| Compound | Space group | System | Theory | Remark | Result |
|---|---|---|---|---|---|
| tetragonal ZrNbCN | P4/mmm | - | DFT (PBEsol) | - | electronic DOS in a window of about ±0.4 eV centered on the Fermi energy 0.362 states/eV per atom |
| tetragonal TaV₂Nb₂Si₁₀ | I4/mmm | P = 2.5 GPa | r2SCAN meta-GGA | - | cell volume per atom 14 Å3/atom |
| hexagonal MoTaS₂Se₂ | P6̄m2 | (0001) in-plane biaxial strain of -0.8% | rev-vdW-DF2 | - | electronic DOS in a window of about ±0.2 eV centered on the Fermi energy 0.501 states/eV per atom; energy difference ΔE with respect to the unstrained lattice 1.987 meV/atom; mean in-plane stress σ∥ (positive = tensile) -1.903 GPa |
| Ca6AlSnO2 | Fm-3m | +1.5% biaxial strain in the (001) plane | PET-MAD-S 1.6 (machine-learned potential) | - | energy difference ΔE with respect to the unstrained lattice 3.385 meV/atom; mean in-plane stress σ∥ (positive = tensile) 1.576 GPa |
| tetragonal Co₂RuNi₂Al₅ | P4mm | - | N12 | - | electronic DOS in a window of about ±0.2 eV centered on the Fermi energy 0.507 states/eV per atom; spin polarisation in the vicinity of the Fermi level 10.80 %; maximum local spin moment 0.314 Bohr magnetons |
| orthorhombic ZrTiSi₂ | Pmm2 | P = 9 GPa | DFT (PBEsol) | - | cell volume per atom 15 Å3/atom |
| monoclinic Mn₂FePtNi₈ | Cm | - | r2SCAN meta-GGA | - | enthalpy of formation -0.2 eV/atom |
| orthorhombic Mg₄CuO₅ | Immm | - | DFT (PBEsol) | - | spin polarisation in the vicinity of the Fermi level -61.80 %; maximum local spin moment 0.553 Bohr magnetons |
| orthorhombic LaNi₂SiN | Cmcm | - | r2SCAN meta-GGA | - | reflectivity at 589 nm 52.31 %; index of refraction n for 589 nm light 2.328; k (589 nm) 2.907; index of refraction n for 193 nm light 1.837; k (193 nm) 1.437 |
| monoclinic IrRh₅Al₈ | P2/m | (001) in-plane biaxial strain of -1.5% | PET-OMat-S (machine-learned potential) | - | cell volume per atom 15 Å3/atom |
| cubic Rb₃CoH₆ | Fm3̄m | - | HSE06 hybrid DFT | - | unit-cell parameter a 8.542 angstrom; ρ 3.425 g/cm^3; average nearest-neighbor distance ⟨dNN⟩ 1.981 angstrom; min. H–1NN distance 1.566 angstrom; largest H–ligand distance in the first coordination shell 1.566 angstrom |
| cubic NpAl₃ | Pm3̄m | uniaxially strained by +4.5% along [110], zero transverse strain | DFT (PBEsol) | not the ground state | frequency of the lowest Γ-point optical mode (negative values denote imaginary frequencies) 158.3 1/cm |
| orthorhombic CoFe₃PdNi₃ | Imm2 | - | SevenNet-l3i5 (machine-learned potential) | - | enthalpy of formation 0.0 eV/atom |
| MgZnO2 | P3m1 | -3% uniaxial strain along [11-20] | r2SCAN meta-GGA | - | electron effective mass m* 0.28 m₀ |
| rhombohedral Sc₄FePd₂Zn | R3̄m | - | r2SCAN meta-GGA | - | ρ 6.172 g/cm^3; average nearest-neighbor distance ⟨dNN⟩ 2.735 angstrom; unit-cell parameter a 4.598 angstrom; c 22.66 angstrom; mean bond length between the Fe site and its 8 nearest neighbours 2.764 angstrom |
| tetragonal VSiP | P4/nmm | - | HSE12s | - | cell volume per atom 13 Å3/atom |